Calculated properties

Formula, Space group, Case, Theory, Remark, Result
3C-SiC, -, "Hf_C center, zero net charge, vacancy-interstitial-type complex with hafnium off-center, concentration 1x10^20 cm^-3", PBEsol (partly with r2SCAN force constants) + T-matrix and Boltzmann transport, "the same calculation in r2SCAN missed its lab check; may not be converged in the phonon mesh; from a small supercell, whose images affect the defect strongly", phonon thermal conductivity at room temperature with the defect's mass mismatch but unchanged force constants 157 W/mK; lattice thermal conductivity κL at room temperature including only the force-constant perturbation of the defect 181 W/mK
AuCu3-type YIn3, -, r2SCAN-optimized geometry, LAK + Boltzmann transport with a constant mean free path, the same calculation in r2SCAN missed its lab check, initial slope dρ_H/dB of the ordinary Hall resistivity at 295 K (negative if electron-like) -1.59 ×10⁻¹⁰ m³/C
ZnF2(110) slab with one more ZnF2 unit, -, "reaction Zn(CH3)* + F* + CH4(g) → Zn(CH3)2* + HF(g) at the added Zn atom (originally bonded to 5 F), in-plane supercell area: 1.65 nm2", r2SCAN+rVV10, not checked against measurements; a state may be metastable, ΔE_rxn for the ligand-uptake step 1.87 eV
orthorhombic HfO2(100) on amorphous SiO2, -, Hf atom (bonded to 6 O at 2.00 to 2.21 Å; 1.2 Å into the orthorhombic HfO2 from the interface) in a stack, r2SCAN ΔSCF on HSE06 geometries, atoms' shifts narrowly missed their lab check; one small model of the interface; the frozen core made Hf's shifts 21% too large in test molecules, Hf 4f CLS (ref. mean BE inside o-HfO2) -0.20 eV
"Rh(CH2CHCH2)2* → Rh(CH2CHCH2)* + CH2CHCH2* step on Si-terminated RhSi(011), MnP prototype, with b < a < c", -, -, r2SCAN+rVV10//rev-vdW-DF2, this method puts whole depositions too far uphill, ΔE_rxn (species adsorbed separately) -0.47 eV
clean Ru(0001) surface, -, "tricarbonyl(trimethylenemethane)ruthenium adsorbed on a full inhibitor layer of benzenethiol (bound by PhSH → C6H5* + S* + ½ H2; 1.9 per nm²), less one molecule per cell,, 1.57 nm² periodic slab model", rev-vdW-DF2//r2SCAN+rVV10, not checked against measurements, molecular ΔE_ads (negative for binding) -3.34 eV
orthorhombic TiP2, #62, cell setting with b < a < c, r²SCAN, -, lattice parameter a 6.159 Å; lattice parameter b 3.350 Å; c-axis length 8.267 Å
"tetragonal (P42/nmc) ZrO2 with Y on 12.5% of the cation sites, Ti on 6.25% of the cation sites and compensating vacancies on 3.12% of the O sites", -, "stress-free, one quasi-random Zr26Y4Ti2O62 cell", r2SCAN+rVV10, -, mean qB(Y) 2.26 e; mean qB(Zr) 2.69 e; mean qB(Ti) 2.33 e; mean qB(O) -1.35 e
anatase cell of 8 TiO2 units with 1 of its titanium atoms replaced by silicon, -, "(001) epitaxial film at a biaxial misfit strain of -2%, P-42m phase", r2SCAN+rVV10, not checked against measurements; its symmetry isn't settled, average Ti–ligand bond length 1.925 Å; length of the shortest bond to any titanium atom 1.891 Å; effective number of nearest neighbors around Ti 5.8; max. Ti displacement from ideal site 0.08 Å; average Si–ligand bond length 1.788 Å; length of the shortest bond to any silicon atom 1.783 Å
wurtzite-type GaN with erbium substituted on 33.3% of the cation sites, -, "unstressed single-domain crystal, disorder represented by a single Ga32Er16N48 quasirandom cell", LDA, not checked against measurements, elastic stiffness constant C11 248 GPa; elastic stiffness constant C12 135 GPa; elastic stiffness constant C13 124 GPa; elastic stiffness constant C33 220 GPa; elastic stiffness constant C44 64 GPa
a-TiO2 with an OH site density of 4.1 sites/nm², -, "reaction butanal → butanal* (bound by its C and its O), 1.46 nm² periodic slab model", rev-vdW-DF2//r2SCAN+rVV10, not checked against measurements; one patch of a glass that a learned potential made, reaction energy from the separated reactants to the adsorbed products -0.69 eV
amorphous Ga-Zn oxide (Ga:Zn = 1:1), -, "Zn atom (neighbours O at 1.90, 1.91, 1.91 and 2.35 Å; nearest metal Ga at 2.87 Å; 2.34 Å from the defect) at interstitial H (charge +1; as a hydroxyl; nearest metals Zn at 2.3 Å, Zn at 2.4 Å, Zn at 2.5 Å, Zn at 2.8 Å and Zn at 3.2 Å)", HSE06 ΔSCF on r2SCAN geometries, "not checked against measurements; a learned potential made the glass; without the cell's charged background, about 0.2 eV higher per unit of positive charge", "Zn 2p chemical shift in binding energy, referenced to the average of all Zn sites in the defect-free film -0.21 eV"
AuCd-type MoPt, -, "monocrystalline, zero surface specularity, mean over crystallographic orientations", r2SCAN + a Boltzmann size-effect model, not checked against measurements; its bulk resistivity comes from a calculation that missed its lab check, "ρ(295 K) of a square wire, w = h = 5 nm 47.3 uOhm cm; ρ(295 K) of a square wire, w = h = 10 nm 33.8 uOhm cm; ρ(295 K) of a square wire, w = h = 20 nm 27.0 uOhm cm; ρ(295 K) of a square wire, w = h = 50 nm 23.1 uOhm cm"
NH2 adsorbed on amorphous Si3N4 with 4.3 NH2 and 4.3 NH per nm², -, "coverage 0.86 per nm², intact", r2SCAN+rVV10, "one small patch, and a learned potential made the glass; the surface is metastable, as it has a lower form; a bond of the surface opens", "total Bader charge summed over the adsorbate atoms, net of nuclear charge -0.80 e; adsorption-induced vacuum level shift -0.05 eV; unsigned net spin moment of the adsorbate by Hirshfeld population analysis 0.00 μ_B"
amorphous indium gallium oxide with an atomic In:Ga ratio of 3:1, -, "O atom (bonded to 2 In and 1 Ga; 2.91 Å from the defect) at an O vacancy holding two H (charge 0; as two H on metals; the missing O was bonded to 1 In and 2 Ga; nearest metals Ga at 1.9 Å, Ga at 2.0 Å, In at 2.3 Å, In at 3.2 Å and Ga at 3.2 Å)", HSE06 on r2SCAN geometries, such values missed their lab check; a learned potential made the glass, ¹⁷O quadrupolar coupling constant C_Q 5.04 MHz
the sublimation 1/2 Re2(CO)10(s) → ReC5O5(g), -, "molecular crystal, space group C2/c, 2 formula units per primitive cell", r2SCAN+rVV10//rev-vdW-DF2, the same calculation in rev-vdW-DF2 missed its lab check on differences between like compounds, energy of sublimation in the static-lattice approximation 167.0 kJ mol⁻¹; solid-to-gas enthalpy change at 298 K 161.0 kJ mol⁻¹
"bare cubic TaN(100), distorted", -, "reaction BuPO3H2 → O2P(OH)Bu* + H* (by O-H scission, on the surface's metal atoms; BuPO3H2 = butylphosphonic acid), surface cell area 1.54 nm², p = 10 Pa", transition-state theory on rev-vdW-DF2//r2SCAN+rVV10, this method missed its lab check on sticking probabilities; a structure isn't fully relaxed; its electronic state is in doubt; the adsorbed molecule has all but reacted; the ideal slab's distortion is peculiar to this cell; with estimated vibrations, "lg(r_net / s⁻¹) per site, competing pathways excluded, T = 150 °C 4.1; lg(r_net / s⁻¹) per site, competing pathways excluded, T = 250 °C 4.3; lg(r_net / s⁻¹) per site, competing pathways excluded, T = 350 °C 4.3; lg(r_net / s⁻¹) per site, competing pathways excluded, T = 450 °C 4.2"
bare Cu(100) surface, -, "ordered monolayer of the phosphonic acid C8H19O3P (R-PO(OH)2 → RPO3H* + ½ H2, R = octyl), surface density 3.94 molecules per nm², 1 in each cell", r2SCAN+rVV10 on rev-vdW-DF2 geometries, not checked against measurements, reaction energy per molecule relative to the uncoated surface and gas-phase molecules (negative = favorable) -2.50 eV; bare-surface work function Φ0 4.69 eV
Si-terminated NiSi2(111) with H at the transition state for inward diffusion, -, "9.8 hydrogen adatoms per square nanometer (5 per cell), all left on the surface but the most weakly bound, which is between its best surface site and its best buried site no deeper than 2.58 Å", rev-vdW-DF2, -, vertical position of H above the clean surface's outermost atoms -1.29 Å; minimum H–Ni interatomic distance 1.50 Å; minimum H–Si interatomic distance 1.79 Å; distance from H to its nearest H neighbor in the adlayer 2.97 Å; atoms-in-molecules (AIM) charge of hydrogen -0.41 e
bixbyite In2O3, #206, "Ni_In center, charge 0, spin 1/2, on the In site with 6 O at a mean 2.18 Å, about Ci symmetry, nucleus: In with 6 O at 2.11 to 2.25 Å, 3.79 Å from the atom with the most spin, mean of 2 alike", DD-PBE0 on HSE06 geometries, the isotropic part lacks core polarization, isotropic part of the ¹¹⁵In hyperfine interaction 20.0 MHz; b(¹¹⁵In) (A∥ = a + 2b) -0.21 MHz
amorphous Al2O3 with 7.2 OH per nm², -, "reaction [C4H12NSi]* + Mo(MeCp)(CO)2(NO) → [C4H12NSi]Mo(MeCp)(CO)(NO)* + CO (Mo(MeCp)(CO)2(NO) = dicarbonyl(methylcyclopentadienyl)(nitrosyl)molybdenum) at a full inhibitor layer of bis(dimethylamino)dimethylsilane (bound by SiMe2(NMe2)2 + H* → SiC4H12N* + C2H7N; 1.8 per nm²), less one molecule per cell,, 1.11 nm² cell", r2SCAN+rVV10, not checked against measurements; an unconfirmed saddle; one patch of a glass that a learned potential made; the slab has a lower form, ΔETS (vs. separated reactants) 1.07 eV; energy barrier with respect to the adsorbed state 2.14 eV
Al(C2H5)2Cl surface species on an Al3Ta(110) slab with aluminum termination, -, -, optB88-vdW//rev-vdW-DF2, "the same calculation in rev-vdW-DF2 missed its lab check on binding energies; some starts fell apart, so it may be short-lived", adsorption free energy in the harmonic approximation at 200 °C and 10 Pa -0.27 eV; adsorption free energy in the harmonic approximation at 300 °C and 10 Pa 0.02 eV; adsorption free energy in the harmonic approximation at 400 °C and 10 Pa 0.30 eV
a regular Si-N bond near the interface of Si3N4 on the polar faces of GaN, -, "1.1 Å into the amorphous Si3N4 from interface 2, the N face, (000-1), of GaN against Si3N4, total charge 0, reaction: Si-N + H2O → Si-OH + H-N", HSE06, one path at one site in one model; the bonds that change differ from those named; an end point may not be fully relaxed; may include a change elsewhere in the stack; not checked against measurements, energy of the initial state with respect to the neutral site plus free H2O 0.05 eV
CH2C(O)CHCCH* → CH2CCHCCH* + O* on Mo(110), -, -, optB88-vdW//rev-vdW-DF2, not checked against measurements, ΔE_rxn (species adsorbed separately) -1.29 eV
the reaction 2 RuCp2(g) + 3 SiH4(g) → Ru2Si3(s) + 10 C2H2(g) + 6 H2(g), -, -, ωB97M(2) with measured sublimation enthalpies and rev-vdW-DF2's formation energy of the solid, the same calculation in ωB97M-V missed its lab check, heat of reaction at 298 K (ΔH) 16.85 eV
Si3≡Si• dangling bond near the HfO2/Si(001) interface, -, "0.7 Å into the Si from interface 2, the lower (001) face of Si against HfO2, total charge 0, reaction: Si• + NH3 → Si-NH2 + H", r2SCAN + harmonic transition-state theory, "one path at one site in one model; the released atom ends up bonded, not free; more than one step, with one saddle converged; only H's modes are counted; no tunnelling; not checked against measurements", "H/D KIE for the forward step at 125 °C 6.3; H/D KIE for the forward step at 400 °C 2.9; kr,H/kr,D at 125 °C 1.7; kr,H/kr,D at 400 °C 1.5"
alpha-Nb2C, #62, -, rev-vdW-DF2, not checked against measurements, "Gibbs energy of formation, harmonic approximation, 200 °C -0.533 eV/atom; Gibbs energy of formation, harmonic approximation, 300 °C -0.528 eV/atom; Gibbs energy of formation, harmonic approximation, 400 °C -0.523 eV/atom"
"methylated amorphous SiO2 (a model of SiOCH), with 2.8 Si-CH3 and 1.4 OH per nm²", -, "reaction O-H* + MoCp2H2 → O-MoH(C5H5)2* + H2 (MoCp2H2 = bis(cyclopentadienyl)dihydridomolybdenum), 1.45 nm² cell, gas at 10 Pa", transition-state theory on HSE06-D3(BJ)//r2SCAN+rVV10, r2SCAN+rVV10 missed its lab check on sticking probabilities; one patch of a glass that a learned potential made; the slab may have a lower form; with estimated vibrations, "Arrhenius activation energy for reaction from the adsorbed state (250 °C) 2.04 eV; log10 k_fwd (k_fwd in s⁻¹, adsorbed reactant) at 250 °C -7.3; log kb (base 10, backward reaction, s⁻¹) at 250 °C -3.4; log10 of the reaction probability per impingement at T = 250 °C -15.9"
GaN(0001) surface terminated by OH on three quarters of the top Ga and by H2O on the remaining quarter, -, "reaction SiMe3(NMe2) → SiC5H15N(H)* (in which the surface's O-H bond parts, with what it took from the surface in brackets; SiMe3(NMe2) = (dimethylamino)trimethylsilane), surface cell area 1.05 nm², p = 10 Pa", transition-state theory on r2SCAN+rVV10, this method missed its lab check on sticking probabilities; no saddle was found; the polar slab has an unscreened field; the slab has a lower form, "log10 of the forward turnover frequency in s⁻¹ at 250 °C, neglecting the reverse reaction 4.3"
a-Ga-Zn-O (Ga:Zn = 5:1) containing an H_i defect, -, "simulation cell of 174 atoms, sample ID 1, Fermi level at the conduction band bottom, energies vs. ½H2", HISS, a learned potential made the glass; not checked against measurements, "formation energy at the most stable site in charge state +1 -0.30 eV; minimum formation energy across sites in the -1 charge state, excluding non-hydride configurations at -1 -0.16 eV"
a-HfO2/a-InGa3Zn2O8 interface with a nearby oxygen vacancy, -, "2.0 Å into the amorphous HfO2 from interface 1, total charge +1, reaction: H in the O vacancy → the vacancy + H on a nearby anion", r2SCAN + harmonic transition-state theory, one path at one site in one model; may include a change elsewhere in the stack; the products have a lower arrangement; only H's modes are counted; no tunnelling; not checked against measurements, "kr,H/kr,D at 125 °C 4.0; kr,H/kr,D at 400 °C 2.4"
Ag 3-atom cluster supported on TiN(111) with a complete NH layer occupying the next layer of N sites, -, energetically preferred flat adsorption geometry, r2SCAN+rVV10, an idealized termination, "smallest Ag-Ag separation within the cluster 2.61 Å; min. distance to a surface hydrogen atom 2.36 Å; net atomic charge summed over the cluster, Bader method -0.40 e; net Hirshfeld spin moment of the cluster 0.0 μ_B; E_adh (vs. isolated cluster at its as-adsorbed geometry, positive if bound) 1.61 eV"